compound & symmetry & system & functional & remark & specific surface energy [J/m²] \\
\hline
monoclinic TlNi$_3$O$_6$ & C2/m & (010) surface, 12.7 Å thin film & r²SCAN & doubtful & 1.0 \\
trigonal Ca$_2$Ni$_3$CuSi$_2$ & P3m1 & (11$\bar{2}$0) surface, 7.9 Å thin film & PET-OMat-S (machine-learned potential) & - & 1.3 \\
tetragonal Hf$_5$Fe$_4$Pd & P4/mmm & (101) surface, 12.1 Å thin film & r²SCAN+rVV10 & doubtful: it includes the strain energy of another functional's geometry & 3.0 \\
rhombohedral Pt$_2$CuZn & R$\bar{3}$m & (11$\bar{2}$0) surface, 5.5 Å thin film & MACE-MPA-0 (machine-learned potential) & - & 1.5 \\
TiRh5Zn2 & I4/mmm & (100) surface, 7.8 Å film & LDA & doubtful: it includes the strain energy of another functional's geometry & 2.7 \\
Ti2Ag & I4/mmm & (100) surface, 4.4 Å film & r²SCAN & - & 2.0 \\
trigonal In$_3$SbTe$_2$ & P$\bar{3}$m1 & (10$\bar{1}$0) surface, 11.2 Å thin film & PET-OMat-S (machine-learned potential) & - & 0.3 \\
orthorhombic ordered Ga$_{0.6}$Al$_{0.4}$P & Imm2 & (100) surface, 7.7 Å thin film & r²SCAN & - & 1.0 \\
monoclinic ordered SnS$_{0.2}$Se$_{0.8}$ & C2/m & (100) surface, 18.1 Å thin film & MS2 & doubtful: it includes the strain energy of another functional's geometry & 0.3 \\
MgZn2-type ScTc$_2$ & - & (10$\bar{1}$0) surface, 4.5 Å thin film & HSE & doubtful: it includes the strain energy of another functional's geometry & 2.4 \\
tetragonal V$_2$MoCr & P4/mmm & (110) surface, 6.3 Å thin film & HSE & doubtful: it includes the strain energy of another functional's geometry & 3.2 \\
orthorhombic Y$_6$PdCu$_5$ & Cmmm & (010) surface, 7.3 Å thin film & BEEF-vdW & doubtful: it includes the strain energy of another functional's geometry & 1.2 \\
trigonal Hf$_2$Ni$_4$ZnIn & P$\bar{3}$m1 & (10$\bar{1}$0) surface, 7.2 Å thin film & HSE & doubtful: it includes the strain energy of another functional's geometry & 2.1 \\
β-NaGaO$_2$ & - & (010) surface, 10.8 Å thin film & r²SCAN & - & 1.2 \\
tetragonal LaIr$_2$GaGe & P4/nmm & (100) surface, 6.3 Å thin film & rev-vdW-DF2 & doubtful: it includes the strain energy of another functional's geometry & 1.6 \\
Ba2HfS2Se2 & I4/mmm & (100) surface, 12.3 Å film & r²SCAN & - & 0.6 \\
rhombohedral CoAgCu$_5$ & R3m & (11$\bar{2}$0) surface, 5.2 Å thin film & r²SCAN & - & 1.6 \\
hexagonal CaCuAs & P$\bar{6}$m2 & (11$\bar{2}$0) surface, 8.1 Å thin film & HSE & doubtful: it includes the strain energy of another functional's geometry & 1.0 \\
tetragonal Sc$_2$NbSi$_2$ & P4/mbm & (101) surface, 13.0 Å thin film & GGA-PBEsol & - & 2.1 \\
trigonal Cs$_2$CaCdI$_6$ & P$\bar{3}$m1 & (10$\bar{1}$0) surface, 14.3 Å thin film & HSE & - & 0.0 \\
CaNbIr2Al & I-4m2 & (100) surface, 4.1 Å film & r²SCAN & - & 1.7 \\
tetragonal Mo$_4$Cr$_3$ & I4/mmm & (100) surface, 4.5 Å thin film & GGA-PBEsol & - & 3.5 \\
hexagonal NbNi$_3$ & P6$_3$/mmc & (0001) surface, 8.5 Å thin film & GGA-PBEsol & - & 2.4 \\
tetragonal Ru$_4$CoAl$_5$ & P4/mmm & (110) surface, 4.2 Å thin film & r²SCAN+rVV10 & doubtful: it includes the strain energy of another functional's geometry & 2.7 \\